First-principles data

Compound & Symmetry & Case & Functional & Remark & Surface energy σ [J/m^2] \\
\hline
Rb2CaBr4 & C2/m & (100) surface, 12.2 Å film & PET-MAD-S 1.6 (machine-learned potential) & - & 0.17 \\
Au$_{2}$Cu(001) slab & I4/mmm & 5.7 Å film & SevenNet-0 (machine-learned potential) & - & 0.76 \\
Mg$_{3}$PtAl$_{3}$Ge$_{2}$(10$\bar{1}$0) slab & P$\bar{6}$2m & 17.5 Å film & r2SCAN & - & 0.96 \\
K$_{5}$H$_{4}$F(100) slab & Immm & 5.9 Å film & LDA & doubtful: it includes the strain energy of another functional's geometry & 0.41 \\